DFT results

Crystal; Symmetry; System; Method; Result
hexagonal tin(II) telluride; P6₃/mmc; NiAs-type before relaxation; HSE06; density of states within about 0.2 eV of the Fermi level 0.125 states/eV per atom
ZrTiTe4; P2/m; +2% uniaxial strain along [001]; rSCAN; density of states within about 0.2 eV of the Fermi level 0.312 states/eV per atom
tetragonal Pt₂PdSi₂; P4/mbm; -; AM05; density of states within about 0.2 eV of the Fermi level 0.139 states/eV per atom
monoclinic ordered Hf₀.₅Ti₀.₅RuN; Pm; keeping the HfZr₂TiN₂ lattice; PBEsol; density of states within about 0.2 eV of the Fermi level 0.385 states/eV per atom
tetragonal UPtAs₂; P4/nmm; -; optB88-vdW; "density of states within about 0.2 eV of the Fermi level 1.275 states/eV per atom; spin polarisation near the Fermi level 70.15 %; largest spin moment on one atom 1.161 μB"
V3Ga3Al2; Pmmm; -; r2SCAN+SOC; density of states within about 0.2 eV of the Fermi level 0.672 states/eV per atom
CdAu5Zn2; I4/mmm; -; OFR2; density of states within about 0.2 eV of the Fermi level 0.306 states/eV per atom
hexagonal SrAuAs; P6̄m2; under biaxial strain of +1.6% in the (0001) plane; r²SCAN; "density of states within about 0.2 eV of the Fermi level 0.033 states/eV per atom; energy relative to the unstrained cell 7.206 meV/atom; mean in-plane stress, positive in tension 2.878 GPa"
hexagonal Hf₄Si₂AsS; P6̄m2; -; PBEsol; density of states within about 0.2 eV of the Fermi level 0.338 states/eV per atom
CuZnO2; P3m1; +2% uniaxial strain along [1-100]; r²SCAN; "density of states within about 0.2 eV of the Fermi level 0.693 states/eV per atom; mean Fermi velocity 2.140 10⁵ m/s; energy relative to the unstrained cell 1.385 meV/atom; uniaxial stress, positive in tension 1.950 GPa"
Sc4Bi2SeS; I-4m2; on the lattice of In4Bi2SeS; r2SCAN+D3(BJ); density of states within about 0.2 eV of the Fermi level 0.640 states/eV per atom
CaNiN; P4/mmm; -; r²SCAN; "density of states within about 0.2 eV of the Fermi level 0.480 states/eV per atom; mean Fermi velocity 4.773 10⁵ m/s; shear modulus (Hill average) 58.96 GPa; Young's modulus (Hill average) 149.9 GPa; elastic constant C11 152.3 GPa; elastic constant C12 61.89 GPa"